Lu2YBiO6 (R3, No. 146) by hybrid DFT (HSE06) -> electron band mass 1.09 m₀